Calculated properties

## thermal ALD of Mo on Mo(111) from Mo(C6H6)2, then HCOOH, doses: 10 Pa for 2 s then 100 Pa for 10 s, with 5 s purges
a mean-field microkinetic model on optB88-vdW//rev-vdW-DF2 (worse than guessing on published processes) results
remark: this model missed its lab check; the model has no sink for the precursor's carbon, so any that stays limits growth; saturation is unsure, as dense layers rebuild the surface; self-limited growth, with solid MoC favoured
net growth per cycle (GPC) of Mo at 300 °C: 0.47 atoms/nm²
net growth per cycle (GPC) of Mo at 400 °C: 0.38 atoms/nm²

## thermal ALD of MoSi2 on Mo/Si-terminated tetragonal MoSi2(110) from MoF5, then SiH3CH3, doses: 10 Pa for 2 s then 100 Pa for 10 s, with 5 s purges
a mean-field microkinetic model on RPBE//rev-vdW-DF2 (worse than guessing on published processes) results
remark: this model missed its lab check; growth from the precursor alone may be false; saturation is unsure, as dense layers rebuild the surface; no growth of MoSi2, with solid C favoured; that may be false, as this functional puts deposition too far uphill; not yet steady
net growth per cycle (GPC) of Mo at 300 °C: 0.00 atoms/nm²
net growth per cycle (GPC) of Si at 300 °C: -0.0063 atoms/nm²